Computed values

- bare TiN(100) surface, surface Ti atom (bonded to 5 N, and to Cl of the adsorbate; level with the adsorbate-free surface's top heavy atom; one of 4 alike) beside intact adsorbed SnCl4, coverage 0.86 × 10¹⁴ cm⁻²: PBEsol ΔSCF on r2SCAN+rVV10 geometries (remark: its lab check passed, but had no case like this; its calibration, in a metal, may not carry over) Ti 2p3/2 BE (vs. EF, one-point calibration to experiment) 454.99 eV